Simulation summary

Within r2SCAN+rVV10, HgSe in Pnma is found to have a number of electrons in occupied 5d states per Hg atom of 9.9, a centre of gravity of the occupied Hg 5d states with respect to the top of the valence band of -6.89 eV, a number of electrons in occupied 4p states per Se atom of 4.9 and a centre of gravity of the occupied Se 4p states with respect to the top of the valence band of -2.65 eV.
Within DFT (r2SCAN), Ti$_2$TaSb in Ama2 is found to have a number of electrons in occupied 3d states per Ti atom of 3.0, an E$_F$-referenced center of mass of the occupied Ti 3d partial DOS of -1.51 eV, a number of electrons in occupied 5d states per Ta atom of 4.3, an E$_F$-referenced center of mass of the occupied Ta 5d partial DOS of -1.88 eV, a number of electrons in occupied 5s states per Sb atom of 1.4 and an E$_F$-referenced center of mass of the occupied Sb 5s partial DOS of -10.83 eV.